| compound | theory | remark | electronic energy change of the reaction, ΔE [eV] | free energy change of the reaction at 200 °C, 1 bar of each gas [eV] | free energy change of the reaction at 300 °C, 1 bar of each gas [eV] | free energy change of the reaction at 400 °C, 1 bar of each gas [eV] |
|---|---|---|---|---|---|---|
| net reaction ZrF4(g) + 3SiH3CH3(g) = ZrSi2(s) + SiF4(g) + 3H2(g) + 3CH4(g) | optB88-vdW//rev-vdW-DF2 | this method missed its lab check, putting depositions too far uphill | -1.51 | -2.56 | -2.79 | -3.02 |